Computed values

With HSE, we obtain for the neutral point defect Te_i in La2PTe (R3m, #160) (28-atom cell, chemical potentials of the pure elements) (remark: doubtful: it includes the strain energy of another functional's geometry) a defect formation energy of 0.98 eV.
With LDA, we obtain for the (1 1 0) face of cubic BAs (F-43m, #216) (film 22.0 angstroms in thickness) an E_vac − E_CBM of 5.08 eV.
With HISS+SOC, we obtain for the (100) surface of perovskite SrHfS3 (Pnma) (3.5 Å film) a theoretical minimum direct band gap of 1.944 eV.
Calculations on Sn2Ge3SeTe4 (R3m, #160) with rev-vdW-DF2 yield a direction-averaged hole mass mh (harmonic mean) of 0.379 m₀.
Calculations on the (11-20) face of Ga2Zn2YSr (P-3m1, #164) (film 4.4 angstroms in thickness) with HISS (remark: doubtful: it includes the strain energy of another functional's geometry) yield a surface energy σ of 1.13 J m⁻².
Calculations on the (001) surface of Ta3Au2 (I4/mmm) (22.8 Å film) with GGA-PBEsol yield a WF of 4.99 eV.
Calculations on Hg4SSeTe2 (P-4m2) with Stillinger-Weber (force field) yield an atomic volume of 30.0 Å3/atom.
Calculations on SnTiTe4 (I-4, #82) with MS2 yield a theoretical largest spacing between adjacent energy levels near the Fermi level of 0.228 eV and a theoretical gap between the highest occupied and lowest unoccupied levels of 0.228 eV.
With SOGGA, we obtain for the point defect Na_Ca in ZnCaBaSe3 (Cmcm, #63) (1 out of 6) (remark: doubtful: it includes the strain energy of another functional's geometry) a substitution energy E_sub of 3.10 eV.
With SOGGA11, we obtain for Rb3Ag3SbSe8 (P1) (close pair) (remark: doubtful: it includes the strain energy of another functional's geometry) a pair interaction energy (negative = attractive) of -0.141 eV.
Calculations on a sheet of YGaI4 (C2/m) (3 layers) with r²SCAN yield a direction-averaged hole mass mh (harmonic mean) of 0.496 m₀.
Calculations on Sn3Ge2SiC2 (Pm, #6) with HSE (remark: doubtful: it includes the strain energy of another functional's geometry) yield an excess enthalpy over a mechanical mixture of Pm Ge5SiC2 and Pm Sn5SiC2 of 64.02 meV/atom.